First-principles data

## alpha-quartz silica, complex of a vacancy on the O sublattice and P replacing Si, charge +1, C1 symmetry, atom: the defect's P, with 3 O and 1 Si as neighbours
r2SCAN meta-GGA results
Einstein frequency along the stiffest axis (all other atoms fixed): 682 1/cm
second-highest vibrational wavenumber from the single-atom partial Hessian (all other atoms frozen): 676 1/cm
Einstein wavenumber along the softest principal axis (all other atoms fixed): 601 1/cm

## monoclinic hafnium oxide, complex of Y replacing Hf and C replacing O, charge +3, at a 3-fold site of O, C1 symmetry, local vibrational mode: the 2nd highest of 2
r2SCAN meta-GGA results
remark: its lab check passed, but had no case like this
ν_harm: 1289 1/cm
vibrational frequency in the harmonic approximation with the defect's C labelled as ¹³C rather than ¹²C: 1262 1/cm
harmonic frequency ω with an O atom 1.29 Å away from the defect's C labeled as ¹⁸O instead of ¹⁶O: 1263 1/cm

## 4H-SiC [P63mc], B on Si's site next to interstitial C, 4H polytype, charge -1, on the Si site with 4 C at 1.88 to 1.89 Å
r2SCAN meta-GGA results
Bader charge of one C atom 0.7 Å from the defect center: -1.10 e
Bader charge on a single C atom at 1.9 Å from the defect centre, the lower of 2 distinct values there: -2.68 e
mean Bader charge on the 2 C atoms in the higher-valued of 2 groups at 1.9 Å from the defect centre: -2.07 e
Bader charge of one C atom 2.1 Å from the defect center: -2.63 e
Bader charge of one Si atom 2.6 Å from the defect center: 2.67 e
2-atom average of the Si net atomic charge (Bader) at 2.9 Å from the defect center: 2.76 e

## substitutional B on the Si site plus added H near the a-SiO2/a-InGaZnO4 heterointerface (interface model 2), distance from interface 1 into the amorphous SiO2: 3.0 Å
TASK results
remark: one site in one model; shallow levels aren't counted
charge state stable throughout the band gap of amorphous InGaZnO4: 0.00 e

## pseudomorphic Mo on bare TaC(100), 1 monolayer
r2SCAN+rVV10 results
work function (WF): 3.84 eV
shortest distance between the first layer and substrate C atoms: 1.97 Å
Bader charge per atom in the first layer: 0.14 e
abs(μ_spin) per atom (Hirshfeld, top layer): 0.00 Bohr magnetons
top-layer d-band centroid relative to the Fermi energy: 0.00 eV

## amorphous SiCN:H dielectric whose H atomic fraction is 39% (represented by Si36N22C28H54), reaction Si-C + CH3OH → Si-OCH3 + H-C of one molecule with one Si-C bond, one bond chosen for a low TS, 1.92 Å long, coordination 2 N + 2 C at the attacked Si and 1 H + 3 Si at the leaving C, angles to the bond at that C 93°, 102°, 146°
PBE0-D3(BJ) on r2SCAN+rVV10 geometries results
remark: the same calculation in r2SCAN+rVV10 missed its lab check on reaction energies; the glass is a bond-switching model
reaction energy ΔE referenced to the isolated molecule and the bare glass, negative if favorable: -1.08 eV

## two-step Ir-on-Ir(111) thermal ALD (pulse order [CpIr(CO)2] → O2), doses: 10 Pa for 2 s then 100 Pa for 10 s, with 5 s purges
a mean-field microkinetic model on rev-vdW-DF2 (worse than guessing on published processes) results
remark: this model missed its lab check; the precursor already loosens a ligand as it lands; the model has no sink for the precursor's carbon, so any that stays limits growth; no sign that the precursor is stable; rests on which adsorbates are assumed to crowd each other; the precursor may go on decomposing, so the real window may end far lower; the film may be impure; near this end, the outcome rests on a by-product's vapour pressure, which is very unsure; near this end, etching may be this functional's error
atomic layer deposition window, upper temperature (scanned 50–400 °C): 375 °C

## fivefold-coordinated site on the α-AlF3 (01-12) surface, reaction Al* + 3 F* + CH3SH(g) → Al vacancy + AlF2(SCH3)(g) + HF(g) at a top Al atom (originally bonded to 5 F), lateral cell area of 1.92 nm²
ωB97M-V//r2SCAN+rVV10 results
remark: r2SCAN+rVV10 missed its lab check on which materials etch
total reaction energy per atom removed: 6.19 eV

## GaN, layered hexagonal, buckling suppressed by constraint, Sc dopant on 16.7% of cation sites, pinned to the wurtzite polymorph's (0001) surface mesh, biaxial in-plane strain of +2%, cation disorder from a single Ga40Sc8N48 SQS
DFT-LDA results
remark: not checked against measurements
energy difference from the wurtzite film, E − E_film(wurtzite): 337.2 meV per formula unit

## Cl dopant at the O site of amorphous In-Ga-O with cation ratio In:Ga = 1:2, oxygen site, original nearest neighbors: Ga 1.82 Å, In 2.10 Å, In 2.21 Å
DD-PBE0 results
remark: a learned potential made the glass; not checked against measurements; one site in one model
V_O filling energy per ½Cl2 (charge 0 vacant, +1 occupied, ε_F at the CBM, negative if energy is released): -1.60 eV
V_O filling energy per ½Cl2 (charge +2 vacant, +1 occupied, ε_F at the CBM, negative if energy is released): -3.10 eV

## monoclinic zirconia, complex of interstitial O and interstitial O, charge +1, spin 1/2, about C1 symmetry, nucleus: Zr with 8 O at 2.10 to 2.28 Å, 2.22 Å from the atom with the most spin
HSE06 hybrid DFT results
remark: the isotropic part is numerically unsure by about 3 MHz; the isotropic part lacks core polarization
smallest-magnitude principal value of the ⁹¹Zr hyperfine tensor: 7.76 MHz
⁹¹Zr hyperfine interaction tensor eigenvalue of second-largest magnitude: 8.44 MHz
⁹¹Zr principal hyperfine coupling constant of largest magnitude: 8.98 MHz

## tantalum (Ta) [No. 229], freestanding 1.17 nm (110) film, 5 layers of atoms, upper face decorated with ordered chlorine adatoms (6.5 nm⁻²), J ∥ [1-1-1], T = 300 K
r2SCAN meta-GGA results
remark: not checked against measurements
Sharvin conductance per unit width with E_F shifted by -0.2 eV: 17.8 G₀/nm
Sharvin conductance per unit width with E_F shifted by -0.1 eV: 16.6 G₀/nm
Sharvin conductance per unit width with E_F shifted by +0.1 eV: 15.8 G₀/nm
Sharvin conductance per unit width with E_F shifted by +0.2 eV: 15.1 G₀/nm

## Al3Y [P63/mmc], Y on Al's site paired with one Al vacancy
r2SCAN meta-GGA results
remark: this method missed its lab check on diffusion in compounds
effective defect formation energy in the stoichiometric compound at 300 °C: 3.63 eV

## gas-phase dissociation C6H5I → C6H4I (SMILES Ic1[c]cccc1) + H, parent molecule: iodobenzene
B2GP-PLYP-D3(BJ)//ωB97X-D3(BJ) results
remark: not checked against measurements
bond dissociation energy at 0 K: 4.80 eV

## (100) facet of δ-ZnCl2, reaction Zn(CH3)* + Cl* + CH4(g) → Zn(CH3)2* + HCl(g) at a top Zn atom (originally bonded to 4 Cl), lateral cell area of 1.82 nm²
RPBE//r2SCAN+rVV10 results
remark: not checked against measurements; a state may be metastable
reaction energy of the ligand's uptake: 2.18 eV

## the reaction CH3CCH* → CH2CCH* + H* on Al/Sc-terminated Al3Sc(111)
rev-vdW-DF2 results
remark: this method missed its lab check
barrier height from the adsorbed reactant to the transition state: 1.00 eV
transition-state energy relative to the gas-phase reactant: -1.22 eV

## gaseous RhH2Cp(CO)
ωB97X-D3(BJ) results
magnitude of the dipole moment: 2.27 D

## gas-phase dissociation WO2(NMe2)2⁺ → WO(NMe2)2 + O⁺
ωB97M-V//ωB97X-D3(BJ) results
remark: not checked against measurements
ΔE of dissociation at 0 K: 12.59 eV

## metal–ferroelectric–metal stack (P4mm PbTiO3 (001) film, IrAl (001) electrodes with Ir termination, short-circuited), abrupt interfaces, CsCl-type IrAl strained to match a single-domain, TiO2-terminated film of 17 cation planes, numbered from the film face carrying negative bound charge
r2SCAN+rVV10 results
remark: not checked against measurements; the electrode is strained by up to 8.3%
out-of-plane polar displacement of cations relative to anions in cation layer 1: 0.26 Å
out-of-plane polar displacement of cations relative to anions in cation layer 2: 0.36 Å
out-of-plane polar displacement of cations relative to anions in cation layer 3: 0.29 Å
out-of-plane polar displacement of cations relative to anions in cation layer 4: 0.38 Å
out-of-plane polar displacement of cations relative to anions in cation layer 5: 0.29 Å
out-of-plane polar displacement of cations relative to anions in cation layer 6: 0.38 Å

## indium gallium oxide (amorphous, 3 In per 1 Ga), In atom (bonded to 6 O; 2.88 Å from the defect) at interstitial H (charge +1; as a hydroxyl; nearest metals In at 2.4 Å, Ga at 2.7 Å, In at 2.7 Å, In at 2.8 Å and In at 2.9 Å)
LAK on r2SCAN geometries results
remark: such values missed their lab check, which had only other elements; a learned potential made the glass
nuclear quadrupole interaction constant C_Q(¹¹⁵In): -347 MHz

## NH2- and NH-covered beta-phase Si3N4(0001) (6.0 and 6.0 per nm², respectively), surface N atom (bonded to 2 H and Si, and to Mg of the adsorbate; donating an H bond to N; 0.1 Å above the adsorbate-free surface's top heavy atom) beside intact adsorbed MgCp2, adsorbed at an areal density of 0.67/nm²
r2SCAN ΔSCF on r2SCAN+rVV10 geometries results
remark: its lab check passed, but had no case like this; partly dissociated, with a bond stretched by over 18%
BE(N 1s) relative to E_vac of the surface prior to adsorption (single-line experimental calibration): 402.47 eV
N 1s binding energy shift relative to the substrate peak: 2.05 eV
initial-state N 1s chemical shift referenced to the substrate signal: 1.42 eV
final-state (screening) contribution to the N 1s binding energy shift from the substrate line: 0.63 eV

## decomposition of surface-bound CH3CH2CH2 to surface-bound CH3CH2CH and hydrogen adatom on Ru(10-15)
optB88-vdW//rev-vdW-DF2 results
remark: the same calculation in rev-vdW-DF2 missed its lab check
barrier height from the adsorbed reactant to the transition state: 0.47 eV

## RuCp2 adsorbed on Al-terminated RuAl(100) precovered with 22.3 Ru per nm², simulation cell of 1.61 nm² in the surface plane
rev-vdW-DF2 results
remark: this method missed its lab check on clean surfaces; it may split as it lands; the search may have missed a lower arrangement of the layer
adsorption energy E_ads (negative = bound): -5.87 eV

## monoclinic gallium oxide, oxygen divacancy, 3-fold Ga-coordinated O site (mean distance 1.91 Å) and 3-fold Ga-coordinated O site (mean distance 1.87 Å), total magnetic moment 1 μB for q = +1 and 0 μB for q = 0, metastable configuration for q = 0
r2SCAN meta-GGA results
remark: one charge is never the lowest (negative U); the host also self-traps holes; such barriers missed their lab check, and real ones can be far lower
classical activation energy for hole capture at charge 0, from the CC diagram: 0.54 eV
Marcus barrier for valence-band hole capture by the 0 charge state: 0.40 eV

## oxygen vacancy near the a-HfO2/a-InGaZn4O7 interface, 0.6 Å into the amorphous InGaZn4O7 from interface 1, total charge 0, reaction: the O vacancy + H2 → 2 H on its cations
r2SCAN+rVV10 results
remark: one path at one site in one model; the H2 is bound to the site; the reactants have a lower arrangement; not checked against measurements
initial-state energy relative to the isolated neutral site and gas-phase H2: 1.05 eV

## organosilicate glass (SiCOH) with two methyl groups to three Si (modelled as Si27C18O45H54), one H2 molecule, at one cell's bottleneck, centred 2.01 Å from the nearest atom of the undisturbed glass, closest contact H to H 2.38 Å
r2SCAN+rVV10 results
remark: not checked against measurements; the glass is a bond-switching model; the top is approximate, as no saddle converged
E_TS − E_gas for permeation (TS: highest point of the easiest path through the glass, gas: free-gas reference state): 0.01 eV
E_TS − E_min for diffusion (TS: highest point of the easiest path through the glass, min: lowest-energy site): 0.09 eV
zero-point energy (ZPE) correction to the energy barrier for permeation: 0.06 eV

## HF2⁻-induced splitting of GeH2(SiH3)-OH (SiGe model cluster) at its Ge–O bond under aqueous conditions, with 3 extra explicit water molecules and 1 M etchant, via an associative route
ωB97M-V/C-PCM//B3LYP-D4 results
remark: this method missed its lab check; the change with temperature is unreliable
log10 of the Eyring rate constant per bond (s⁻¹) at 80 °C and 1 M etchant: 2.7

## amorphous In-Ga-Zn oxide (In:Ga:Zn = 10:1:1), In atom (bonded to 6 O at 2.17 to 2.29 Å), defect-free, quenched sample 4
LAK on r2SCAN geometries results
remark: such values missed their lab check, which had only other elements; a learned potential made the glass
nuclear quadrupole interaction constant C_Q(¹¹⁵In): 157 MHz

## tungsten (W) [No. 229], single vacancy
r2SCAN meta-GGA results
defect relaxation volume (216-site supercell): -6.0 Å3
shortest vacancy–W distance: 2.72 Å

## polar orthorhombic (Pca21) ZrO2 with Sm on 18.8% of the cation sites and compensating vacancies on 4.69% of the O sites, fully relaxed, one Zr26Sm6O61 special quasirandom structure (SQS), single-domain, x_1 along the long axis and x_3 along P, with P referenced to fluorite
r2SCAN+rVV10 results
remark: not checked against measurements; the polar phase is strongly distorted
piezoelectric coefficient e33: 0.07 C m⁻²
piezoelectric coefficient e31: 0.18 C m⁻²
piezoelectric coefficient e32: -0.50 C m⁻²
piezoelectric coefficient e15: 0.23 C m⁻²
piezoelectric coefficient e24: 0.65 C m⁻²

## Sn on Se's site in free-standing monolayer InSe
HSE06 hybrid DFT results
remark: such values missed their lab check
donor level (1+/0) above E_v: 0.33 eV
donor level (1+/0) below E_c: 1.94 eV
vacuum-aligned ε(+1/0): -6.11 eV
acceptor level (0/1-) above E_v: 1.97 eV
acceptor level (0/1-) below E_c: 0.29 eV
vacuum-aligned ε(0/-1): -4.46 eV

## wurtzite AlN with 12.5% Be on the cation sublattice compensated by V_N on 4.17% of N sites, σ = 0, single SQS configuration, Al42Be6N46
r2SCAN meta-GGA results
remark: not checked against measurements
unit-cell dimension a: 3.094 Å
lattice constant c: 4.944 Å